r2SCAN gives orthorhombic PbSi2C2Sn (space group Imm2) a density of states within about 0.2 eV of the Fermi energy of 0.175 states/eV per atom.
r2SCAN gives rhombohedral Mo2As2O (space group R-3m) (under uniaxial strain of -1.5% in the [0001] direction) a density of states within about 0.2 eV of the Fermi energy of 0.654 states/eV per atom, a strain energy of 2.871 meV/atom and a uniaxial tensile stress (negative in compression) of -3.122 GPa.
PBE gives tetragonal Ti2Cd (space group I4/mmm) (pressurized to 1.5 GPa) (remark: doubtful: the average over energy may be far from the value at the Fermi level itself, and can even change the other way) a density of states within about 0.2 eV of the Fermi energy of 0.637 states/eV per atom.
PBE predicts that cubic RuCoNi2 (space group F-43m) has a density of states within about 0.2 eV of the Fermi energy of 1.497 states/eV per atom, a ⟨v_F⟩ of 1.729 10⁵ m/s, a spin polarisation of the electronic states near the Fermi level of 6.29 % and a highest spin magnetic moment among all atomic sites of 1.708 μB.